DFT results

Cs4Hg3ZnIn2Al2Te12 (space group C2/c); r2SCAN; density: 5.28 g/cm³; energy above competing phases: 2 meV/atom; cohesive energy: 2.62 eV/atom
Al₂MoO₆ (aluminum molybdenum oxide) (space group P4₂/mnm, No. 136); r2SCAN; volume: 10 Å³ per atom
SmNiH₄ (samarium nickel hydride) (space group Cmcm, No. 63); r2SCAN; phonon-limited resistivity at 300 K along the best direction in r2SCAN: 31.97 μΩ cm; ratio of the highest to the lowest resistivity by direction in r2SCAN: 1.49; phonon-limited resistivity at 77 K by Ziman's formula in r2SCAN: 6.52 μΩ cm; rise of the phonon-limited resistivity with temperature at 300 K: 0.424 % per K; Drude lifetime of the electrons at 300 K in r2SCAN: 8.9 fs; plasma energy in r2SCAN: 3.73 eV
Ni₂Ge₃O₈ (space group C2/m, No. 12); Boltzmann equation in r2SCAN+U (remark: without scattering by spins); ratio of the best direction's lattice thermal conductivity to the worst's at 300 K by the Boltzmann equation in r2SCAN+U: 1.69; lattice thermal conductivity in its worst direction at 300 K by the Boltzmann equation in r2SCAN+U: 13.66 W/(m K); mean lattice thermal conductivity at 300 K by the Boltzmann equation in r2SCAN+U: 18.56 W/(m K)
ScMnCo4Al2 (space group I41/amd); r2SCAN; density: 6.53 g/cm³; energy above competing phases: 36 meV/atom; cohesive energy: 4.54 eV/atom; states at Fermi level: 0.34 per eV per atom
Hf₂₇N₂₆ (hafnium nitride) (space group Fm3̄m, No. 225); r2SCAN; magnetic moment: 0.0 μB per atom
Pt₄Cu₃Ge (platinum copper germanide) (space group I4/mmm, No. 139); r2SCAN, harmonic; lowest optical phonon at Γ (negative if imaginary) by r2SCAN: 74 cm⁻¹; highest phonon at Γ without the LO shift by r2SCAN: 220 cm⁻¹; lowest phonon among the waves that double the cell (negative if imaginary) by r2SCAN: -7 cm⁻¹; top of the phonon spectrum by r2SCAN: 231 cm⁻¹
Y₅SiTe₅ (space group C2/m, No. 12); r2SCAN+rVV10; calculated band gap: 0.0 eV